Simulation summary

At the PBEsol level, tetragonal LiAg2PS4 (space group I-42m, #121) shows an electron effective mass m* of 0.29 m_0.